{"formula": "LaScPt2Ga2", "sg": "P-3m1", "xc": "r²SCAN", "remark": "metallic, and in good metals electrons carry most of the heat", "electron thermal conductivity k_e at 300 K (WF law) [W m⁻¹ K⁻¹]": 20, "ratio of bulk to shear moduli (K/G)": 3.47, "longitudinal sound velocity [km s⁻¹]": 3.95, "transverse elastic wave velocity v_t [km s⁻¹]": 1.80, "average sound velocity [km s⁻¹]": 2.03, "Debye temperature [K]": 223, "minimum lattice thermal conductivity [W m⁻¹ K⁻¹]": 0.57}
{"formula": "Sr2AuAl", "sg": "R3m", "xc": "r2SCAN+rVV10", "remark": "metallic, and in good metals electrons carry most of the heat", "κ_e at 300 K (Wiedemann–Franz, r2SCAN) [W m⁻¹ K⁻¹]": 21, "ratio of bulk to shear moduli (K/G)": 2.28, "longitudinal sound velocity [km s⁻¹]": 2.82, "transverse elastic wave velocity v_t [km s⁻¹]": 1.48, "average sound velocity [km s⁻¹]": 1.66, "Debye temperature [K]": 151, "minimum lattice thermal conductivity [W m⁻¹ K⁻¹]": 0.30}
{"formula": "V5W4", "sg": "P-3m1", "xc": "r²SCAN", "remark": "metallic, and in good metals electrons carry most of the heat", "electron thermal conductivity k_e at 300 K (WF law) [W m⁻¹ K⁻¹]": 59, "ratio of bulk to shear moduli (K/G)": 5.31, "longitudinal sound velocity [km s⁻¹]": 4.91, "transverse elastic wave velocity v_t [km s⁻¹]": 1.91, "average sound velocity [km s⁻¹]": 2.16, "Debye temperature [K]": 265, "minimum lattice thermal conductivity [W m⁻¹ K⁻¹]": 0.82}
{"formula": "ZnTi3N2", "sg": "P63/mmc", "xc": "r²SCAN", "remark": "metallic, and in good metals electrons carry most of the heat", "electron thermal conductivity k_e at 300 K (WF law) [W m⁻¹ K⁻¹]": 14, "ratio of bulk to shear moduli (K/G)": 1.50, "longitudinal sound velocity [km s⁻¹]": 7.75, "transverse elastic wave velocity v_t [km s⁻¹]": 4.60, "average sound velocity [km s⁻¹]": 5.09, "Debye temperature [K]": 665, "minimum lattice thermal conductivity [W m⁻¹ K⁻¹]": 1.8}
{"formula": "β-niobium monohydride", "xc": "r²SCAN", "remark": "metallic, and in good metals electrons carry most of the heat", "electron thermal conductivity k_e at 300 K (WF law) [W m⁻¹ K⁻¹]": 79, "ratio of bulk to shear moduli (K/G)": 2.77, "longitudinal sound velocity [km s⁻¹]": 6.10, "transverse elastic wave velocity v_t [km s⁻¹]": 3.01, "average sound velocity [km s⁻¹]": 3.38, "Debye temperature [K]": 461, "minimum lattice thermal conductivity [W m⁻¹ K⁻¹]": 1.4}
{"formula": "HP-LaPdSn", "xc": "r²SCAN", "remark": "metallic, and in good metals electrons carry most of the heat", "electron thermal conductivity k_e at 300 K (WF law) [W m⁻¹ K⁻¹]": 16, "ratio of bulk to shear moduli (K/G)": 2.14, "longitudinal sound velocity [km s⁻¹]": 4.12, "transverse elastic wave velocity v_t [km s⁻¹]": 2.21, "average sound velocity [km s⁻¹]": 2.47, "Debye temperature [K]": 255, "minimum lattice thermal conductivity [W m⁻¹ K⁻¹]": 0.57}
{"formula": "Zr6O", "sg": "P-31m", "xc": "r²SCAN", "remark": "metallic, and in good metals electrons carry most of the heat", "electron thermal conductivity k_e at 300 K (WF law) [W m⁻¹ K⁻¹]": 14, "ratio of bulk to shear moduli (K/G)": 2.14, "longitudinal sound velocity [km s⁻¹]": 5.37, "transverse elastic wave velocity v_t [km s⁻¹]": 2.88, "average sound velocity [km s⁻¹]": 3.22, "Debye temperature [K]": 350, "minimum lattice thermal conductivity [W m⁻¹ K⁻¹]": 0.83}
{"formula": "HfRh3Zn2", "sg": "P-3m1", "xc": "r²SCAN", "remark": "metallic, and in good metals electrons carry most of the heat", "electron thermal conductivity k_e at 300 K (WF law) [W m⁻¹ K⁻¹]": 71, "ratio of bulk to shear moduli (K/G)": 2.50, "longitudinal sound velocity [km s⁻¹]": 5.06, "transverse elastic wave velocity v_t [km s⁻¹]": 2.58, "average sound velocity [km s⁻¹]": 2.90, "Debye temperature [K]": 354, "minimum lattice thermal conductivity [W m⁻¹ K⁻¹]": 0.96}